First-principles data

At the r2SCAN meta-GGA level, Cd2SeS [Pmn2_1, No. 31] ((001) plane strained biaxially by +1.5%) shows a volume of 27.4 Å³ per atom.
According to PET-OMat-S (machine-learned potential), WMoN2 [P-3m1] has a volume of 10.1 Å³ per atom.